First-principles data

[rev-vdW-DF2 on r²SCAN+rVV10 geometries] amorphous SiO2 (OH/Si = 1/6, modeled as Si36O75H6), one H2O molecule, at one supercell's bottleneck, ringed by 7 Si and 7 O atoms and centred 1.8 Å from the nearest atom of the empty host, with a closest H–O contact of 1.76 Å (remark: not checked against measurements; the glass is a bond-switching model; a lower path may be missing): energy barrier for permeation from the gas phase to the highest saddle point on the most favourable path through the glass = 0.61 eV, diffusion barrier (highest point on the lowest-barrier path through the glass, relative to the lowest-energy site) = 1.28 eV
[PBE0-D3(BJ) on r²SCAN+rVV10 geometries] carbon-bridged OSG (SiCOH) with bridging CH2:O = 1:3 (model Si32C16O48H32), one HF molecule, at one supercell's bottleneck, ringed by 7 Si, 1 C and 6 O atoms and centred 2 Å from the nearest atom of the empty host, with a closest H–O contact of 1.45 Å (remark: not checked against measurements; the glass is a bond-switching model): energy barrier for permeation from the gas phase to the highest saddle point on the most favourable path through the glass = 0.29 eV, diffusion barrier (highest point on the lowest-barrier path through the glass, relative to the lowest-energy site) = 0.81 eV
[rev-vdW-DF2 on r²SCAN+rVV10 geometries] amorphous Si3N4, one H2 molecule, at one cell's bottleneck, in a ring of 4 Si and 4 N atoms, centred 1.8 Å from the nearest atom of the undisturbed glass, closest contact H to Si 1.87 Å (remark: not checked against measurements; a learned potential made the glass; for the intact gas, which may also react with the glass): energy barrier for permeation from the gas phase to the highest saddle point on the most favourable path through the glass = 3.02 eV, diffusion barrier (highest point on the lowest-barrier path through the glass, relative to the lowest-energy site) = 2.81 eV
[PBE0-D3(BJ) on r²SCAN+rVV10 geometries] non-crystalline HfSiO4, one He atom, at one supercell's bottleneck, ringed by 2 Hf, 4 Si and 6 O atoms and centred 1.93 Å from the nearest atom of the empty host, with a closest He–O contact of 2.18 Å (remark: not checked against measurements; a learned potential made the glass): energy barrier for permeation from the gas phase to the highest saddle point on the most favourable path through the glass = 0.51 eV, diffusion barrier (highest point on the lowest-barrier path through the glass, relative to the lowest-energy site) = 0.54 eV
[rev-vdW-DF2 on r²SCAN+rVV10 geometries] SiOCN (amorphous, 11 at% H, model formula Si40O40N18C10H14), one CO2 molecule, at one cell's bottleneck, in a ring of 8 Si, 2 C, 1 N and 5 O atoms, centred 1.86 Å from the nearest atom of the undisturbed glass, closest contact C to H 2.35 Å (remark: not checked against measurements; the glass is a bond-switching model; for the intact gas, which may also react with the glass): energy barrier for permeation from the gas phase to the highest saddle point on the most favourable path through the glass = 1.26 eV, diffusion barrier (highest point on the lowest-barrier path through the glass, relative to the lowest-energy site) = 1.82 eV
[r²SCAN+rVV10] Si40O70 model of amorphous SiOₓ with x = 1.75, one Ar atom (remark: not checked against measurements; the glass is a bond-switching model): overall permeation barrier along the optimal minimum-energy path (MEP) through the glass, referenced to the isolated gas species (5-cell median) = 1.15 eV, ZPE-corrected E_a for permeation (energy maximum on the lowest-barrier route through the amorphous solid, relative to the free gaseous permeant, median of 5 cells) = 1.17 eV, median migration energy E_m of 5 model cells (deepest site to the peak of the lowest-barrier path across the glass) = 1.43 eV, zero-point-corrected migration barrier (maximum along the most favorable pathway through the glass, referenced to the deepest site, median of 5 simulation cells) = 1.44 eV
[rev-vdW-DF2 on r²SCAN+rVV10 geometries] densified glassy SiO2, one HF molecule, at one supercell's bottleneck, ringed by 6 Si and 6 O atoms and centred 1.8 Å from the nearest atom of the empty host, with a closest H–O contact of 1.38 Å (remark: not checked against measurements; the glass is a bond-switching model): energy barrier for permeation from the gas phase to the highest saddle point on the most favourable path through the glass = 1.18 eV, diffusion barrier (highest point on the lowest-barrier path through the glass, relative to the lowest-energy site) = 1.51 eV
[r²SCAN on r²SCAN+rVV10 geometries] non-crystalline Si2N2O, one Kr atom, at the bottleneck of one cell, ring of 6 Si, 3 N and 3 O atoms, centered 1.46 Å from the nearest atom of the unperturbed glass, shortest Kr–Si distance 2.24 Å (remark: not checked against measurements; a learned potential made the glass; bonds of the glass change): energy barrier for permeation from the gas phase to the highest saddle point on the most favourable path through the glass = 7.91 eV
[r²SCAN+rVV10] porous low-k organosilicate glass (SiCOH) with two methyl groups per three Si atoms (simulated as Si27C18O45H54), one NH3 molecule, in the limiting constriction of one cell, whose centre lies 2.65 Å from the nearest atom of the undistorted network, shortest contact 2.60 Å for N···H (remark: not checked against measurements; the glass is a bond-switching model): energy barrier for permeation from the gas phase to the highest saddle point on the most favourable path through the glass = -0.22 eV, diffusion barrier (highest point on the lowest-barrier path through the glass, relative to the lowest-energy site) = 0.15 eV, zero-point energy correction to the permeation barrier = 0.03 eV
[rev-vdW-DF2 on r²SCAN+rVV10 geometries] SiBCN (amorphous, 8 at% H, model formula Si28B24N54C8H10), one triplet O2 molecule, in the limiting constriction of one cell, whose centre lies 0.59 Å from the nearest atom of the undistorted network, shortest contact 1.92 Å for O···Si (remark: not checked against measurements; the glass is a bond-switching model; bonds of the glass change; the search can miss sites where the gas takes an electron or reacts; for the intact gas, which may also react with the glass; the gas reacts beyond the saddle; counted from a lower form of the glass; the gas is partly an ion, which semilocal DFT favours; some of the gas's spin passes to the glass; another electronic state may be lower): energy barrier for permeation from the gas phase to the highest saddle point on the most favourable path through the glass = 2.09 eV, diffusion barrier (highest point on the lowest-barrier path through the glass, relative to the lowest-energy site) = 2.34 eV
[rev-vdW-DF2 on r²SCAN+rVV10 geometries] non-crystalline Nb2O5, one H2 molecule, at one supercell's bottleneck, ringed by 5 Nb and 5 O atoms and centred 1.75 Å from the nearest atom of the empty host, with a closest H–O contact of 2.12 Å (remark: not checked against measurements; a learned potential made the glass): energy barrier for permeation from the gas phase to the highest saddle point on the most favourable path through the glass = 1.08 eV, diffusion barrier (highest point on the lowest-barrier path through the glass, relative to the lowest-energy site) = 1.19 eV
[r²SCAN+rVV10] Si32P4O74 supercell representing PSG with Si/P = 8, one Ne atom, at one supercell's bottleneck, ringed by 5 Si, 1 P and 6 O atoms and centred 2.13 Å from the nearest atom of the empty host, with a closest Ne–O contact of 2.40 Å (remark: not checked against measurements; the glass is a bond-switching model): energy barrier for permeation from the gas phase to the highest saddle point on the most favourable path through the glass = 0.50 eV, diffusion barrier (highest point on the lowest-barrier path through the glass, relative to the lowest-energy site) = 0.66 eV, zero-point energy correction to the permeation barrier = 0.03 eV
[r²SCAN+rVV10] H-free a-SiO_xC_y with 9 at.% C (cell composition Si42C10O64), one Xe atom (remark: not checked against measurements; the glass is a bond-switching model; in some cells the top is approximate, as no saddle converged): overall permeation barrier along the optimal minimum-energy path (MEP) through the glass, referenced to the isolated gas species (5-cell median) = 2.05 eV, ZPE-corrected E_a for permeation (energy maximum on the lowest-barrier route through the amorphous solid, relative to the free gaseous permeant, median of 5 cells) = 2.07 eV, median migration energy E_m of 5 model cells (deepest site to the peak of the lowest-barrier path across the glass) = 2.47 eV, zero-point-corrected migration barrier (maximum along the most favorable pathway through the glass, referenced to the deepest site, median of 5 simulation cells) = 2.48 eV
[rev-vdW-DF2 on r²SCAN+rVV10 geometries] hydrogenated amorphous silicon carbide (SiC:H) with 42% H (modelled as Si40C44H60), one NO molecule (remark: not checked against measurements; the glass is a bond-switching model; the search can miss sites where the gas takes an electron or reacts; for the intact gas, which may also react with the glass; in some cells the gas is partly an ion, which semilocal DFT favours, or the barrier is only a lower bound for its path, or a lower path may be missing, or what the saddle joins is unconfirmed, or the top is approximate, as no saddle converged): overall permeation barrier along the optimal minimum-energy path (MEP) through the glass, referenced to the isolated gas species (5-cell median) = 1.24 eV, median migration energy E_m of 5 model cells (deepest site to the peak of the lowest-barrier path across the glass) = 1.47 eV
[rev-vdW-DF2 on r²SCAN+rVV10 geometries] amorphous SiCN:H with a hydrogen content of 39 at.% (simulation cell Si36N22C28H54), one Xe atom, in the limiting constriction of one cell, whose centre lies 0.98 Å from the nearest atom of the undistorted network, shortest contact 2.59 Å for Xe···H (remark: not checked against measurements; the glass is a bond-switching model): energy barrier for permeation from the gas phase to the highest saddle point on the most favourable path through the glass = 1.38 eV, diffusion barrier (highest point on the lowest-barrier path through the glass, relative to the lowest-energy site) = 1.41 eV
[r²SCAN+rVV10] non-crystalline TiO2, one Ne atom, at one supercell's bottleneck, ringed by 5 Ti and 5 O atoms and centred 1.34 Å from the nearest atom of the empty host, with a closest Ne–O contact of 2.27 Å (remark: not checked against measurements; a learned potential made the glass; bonds of the glass change; the top is approximate, as no saddle converged): energy barrier for permeation from the gas phase to the highest saddle point on the most favourable path through the glass = 1.94 eV, diffusion barrier (highest point on the lowest-barrier path through the glass, relative to the lowest-energy site) = 1.78 eV, zero-point energy correction to the permeation barrier = 0.04 eV
[PBE0-D3(BJ) on r²SCAN+rVV10 geometries] borophosphosilicate glass with three B and two P to 14 Si (modelled as Si28B6P4O75), one Ar atom, at one cell's bottleneck, in a ring of 7 Si, 1 B, 3 P and 11 O atoms, centred 2.36 Å from the nearest atom of the undisturbed glass, closest contact Ar to O 2.69 Å (remark: not checked against measurements; the glass is a bond-switching model): energy barrier for permeation from the gas phase to the highest saddle point on the most favourable path through the glass = 0.81 eV, diffusion barrier (highest point on the lowest-barrier path through the glass, relative to the lowest-energy site) = 1.00 eV
[rev-vdW-DF2 on r²SCAN+rVV10 geometries] non-crystalline AlN, one Ar atom, in the limiting constriction of one cell, whose centre lies 1.41 Å from the nearest atom of the undistorted network, shortest contact 2.11 Å for Ar···Al (remark: not checked against measurements; a learned potential made the glass; bonds of the glass change; one of the path's saddles is unconfirmed, so the barrier may be too low; a lower path may be missing): energy barrier for permeation from the gas phase to the highest saddle point on the most favourable path through the glass = 6.56 eV, diffusion barrier (highest point on the lowest-barrier path through the glass, relative to the lowest-energy site) = 4.86 eV
[PBE0-D3(BJ) on r²SCAN+rVV10 geometries] BSG oxide with a 4:15 B-to-Si atomic ratio (simulation cell Si30B8O72), one Ar atom, at one supercell's bottleneck, ringed by 6 Si, 2 B and 8 O atoms and centred 2.02 Å from the nearest atom of the empty host, with a closest Ar–O contact of 2.57 Å (remark: not checked against measurements; the glass is a bond-switching model): energy barrier for permeation from the gas phase to the highest saddle point on the most favourable path through the glass = 1.36 eV, diffusion barrier (highest point on the lowest-barrier path through the glass, relative to the lowest-energy site) = 1.61 eV
[r²SCAN+rVV10] non-crystalline Ta2O5, one H2O molecule, at one supercell's bottleneck, ringed by 6 Ta and 6 O atoms and centred 2.34 Å from the nearest atom of the empty host, with a closest H–O contact of 1.69 Å (remark: not checked against measurements; a learned potential made the glass; for the intact gas, which may also react with the glass): energy barrier for permeation from the gas phase to the highest saddle point on the most favourable path through the glass = -0.12 eV, diffusion barrier (highest point on the lowest-barrier path through the glass, relative to the lowest-energy site) = 1.21 eV, zero-point energy correction to the permeation barrier = 0.11 eV
[rev-vdW-DF2 on r²SCAN+rVV10 geometries] amorphous Si36F8O68 representing fluorosilicate glass (SiOF) with 7 at.% F, one Kr atom, at one supercell's bottleneck, ringed by 8 Si and 8 O atoms and centred 2.41 Å from the nearest atom of the empty host, with a closest Kr–O contact of 2.83 Å (remark: not checked against measurements; the glass is a bond-switching model): energy barrier for permeation from the gas phase to the highest saddle point on the most favourable path through the glass = 0.79 eV, diffusion barrier (highest point on the lowest-barrier path through the glass, relative to the lowest-energy site) = 1.07 eV
[r²SCAN+rVV10] amorphous InGaZnO4, one He atom, at one cell's bottleneck, in a ring of 1 Ga, 2 In, 1 Zn and 4 O atoms, centred 1.52 Å from the nearest atom of the undisturbed glass, closest contact He to O 2.07 Å (remark: not checked against measurements; a learned potential made the glass): energy barrier for permeation from the gas phase to the highest saddle point on the most favourable path through the glass = 1.58 eV, diffusion barrier (highest point on the lowest-barrier path through the glass, relative to the lowest-energy site) = 1.24 eV, zero-point energy correction to the permeation barrier = 0.08 eV
[r²SCAN on r²SCAN+rVV10 geometries] non-crystalline Si4O5N2, one Xe atom (remark: not checked against measurements; a learned potential made the glass): overall permeation barrier along the optimal minimum-energy path (MEP) through the glass, referenced to the isolated gas species (5-cell median) = 5.03 eV, median migration energy E_m of 5 model cells (deepest site to the peak of the lowest-barrier path across the glass) = 4.75 eV
[rev-vdW-DF2 on r²SCAN+rVV10 geometries] hydrogenated amorphous silicon, with 10% H (modelled as H12Si108), one H2 molecule, at one cell's bottleneck, in a ring of 12 Si atoms, centred 1.46 Å from the nearest atom of the undisturbed glass, closest contact H to H 1.70 Å (remark: not checked against measurements; a learned potential made the glass; for the intact gas, which may also react with the glass): energy barrier for permeation from the gas phase to the highest saddle point on the most favourable path through the glass = 1.02 eV, diffusion barrier (highest point on the lowest-barrier path through the glass, relative to the lowest-energy site) = 1.03 eV